inverse perovskite Ti3InN, substitutional Si impurity at the Ti site, 1 in 24 | optB88-vdW (remark: doubtful) | total magnetization of the cell 0.007 μB
Ga2S2Te in I41md, substitutional Ca impurity at the Ga site, 6.25% Ca | r2SCAN | total magnetization of the cell 1 μB | largest on-site spin moment 0.361 μB
ZrBrCl, substitutional Se impurity at the Cl site in a sheet, 25% Se | LDA (remark: doubtful) | total magnetization of the cell 0.000 μB | largest on-site spin moment 0.000 μB
orthorhombic CuGeO3 in Pmma, Cl substituting for O (3-fold site), 1 in 24 | mBEEF (remark: not the ground state) | total magnetization of the cell 7 μB | largest on-site spin moment 0.693 μB
β-KP2SbSe6 in P21, neutral vacant P site (site 2 of 2), 40-atom cell | EV93 | total magnetization of the cell 1 μB | largest on-site spin moment 0.355 μB
La4LuScO9 in Cm, P substituting for O (site 1 of 9), 1 in 18 | PBEsol | total magnetization of the cell 1 μB | largest on-site spin moment 0.471 μB
CuBC4N4 in P-43m, Cd substituting for Cu, 1 in 4 | r2SCAN | total magnetization of the cell 1 μB | largest on-site spin moment 0.026 μB
Cs6Fe2O5 in Cm, substitutional K impurity at the Cs site (18-fold site), 1 in 12 | r2SCAN | total magnetization of the cell 0.000 μB | largest on-site spin moment 3.270 μB
BaGaBO3F2 in P63/m, substitutional Cd impurity at the Ga site, 1 in 6 | PBEsol | total magnetization of the cell 1 μB | largest on-site spin moment 0.132 μB
beta-silicon nitride in P63/m, substitutional Ag impurity at the Si site, 1 in 18 | PBEsol | total magnetization of the cell 2.905 μB | largest on-site spin moment 0.581 μB
Ag2HgSiSe2Te2 in C2, substitutional Al impurity at the Hg site, 1 in 4 | HSE06 (remark: doubtful) | total magnetization of the cell 0.500 μB | largest on-site spin moment 0.084 μB
6H-silicon carbide in P63mc, substitutional Li impurity at the Si site (site 1 of 3), 1 in 24 | GAM (remark: doubtful) | total magnetization of the cell 1 μB